* Y2Rh3Au (R-3m): r²SCAN real permittivity ε′ at 633 nm -1.9, optical dielectric constant (imaginary part, 633 nm) 27
* eta-carbide Nb3Cr3C: r²SCAN real permittivity ε′ at 633 nm 3.4, optical dielectric constant (imaginary part, 633 nm) 37
* RhAuSb4 (P21/c): r²SCAN real permittivity ε′ at 633 nm 5.1, optical dielectric constant (imaginary part, 633 nm) 39
* Zn3Sn (P-1): r²SCAN real permittivity ε′ at 633 nm -9.2, optical dielectric constant (imaginary part, 633 nm) 32
* Zr4C3P (P63/mmc): r²SCAN real permittivity ε′ at 633 nm 5.5, optical dielectric constant (imaginary part, 633 nm) 12
* LaCu6Ga6 (Immm): r²SCAN real permittivity ε′ at 633 nm -4.1, optical dielectric constant (imaginary part, 633 nm) 33
* CaLa4Al2 (R-3m): r²SCAN real permittivity ε′ at 633 nm -4.3, optical dielectric constant (imaginary part, 633 nm) 24
* CaAu2Si (Cmcm): r²SCAN real permittivity ε′ at 633 nm 3.0, optical dielectric constant (imaginary part, 633 nm) 13
* NiSbAs (P2/m): r²SCAN real permittivity ε′ at 633 nm 5.3, optical dielectric constant (imaginary part, 633 nm) 33
* Mg4Ga (Imma): r²SCAN real permittivity ε′ at 633 nm -35, optical dielectric constant (imaginary part, 633 nm) 23
* Cr3Ga (Pm-3n): r²SCAN real permittivity ε′ at 633 nm 9.9, optical dielectric constant (imaginary part, 633 nm) 18
* YZrZn3 (Cmcm): r²SCAN real permittivity ε′ at 633 nm -5.6, optical dielectric constant (imaginary part, 633 nm) 12
* MgIn5 (P4/mmm): r²SCAN real permittivity ε′ at 633 nm -42, optical dielectric constant (imaginary part, 633 nm) 16
* Na2PdCl5 (Cmcm): r2SCAN+rVV10 real permittivity ε′ at 633 nm 3.6, optical dielectric constant (imaginary part, 633 nm) 0.76
* YMgSn (I4/mmm): r²SCAN real permittivity ε′ at 633 nm 7.3, optical dielectric constant (imaginary part, 633 nm) 15
* LaCoNiP2 (I-4m2): r²SCAN real permittivity ε′ at 633 nm -0.66, optical dielectric constant (imaginary part, 633 nm) 14